Calculated properties

With r²SCAN, we obtain for cubic Al4YCa (#216) a ΔEf of -0.46 eV atom⁻¹.
With r²SCAN, we obtain for orthorhombic NbLu3O7 (#20) a ΔEf of -3.59 eV atom⁻¹.
With r2SCAN+rVV10, we obtain for monoclinic Ni5Cr (#12) a ΔEf of 0.05 eV atom⁻¹.
With r2SCAN+rVV10, we obtain for NbWSeS3 (Pm) a ΔEf of -0.99 eV atom⁻¹.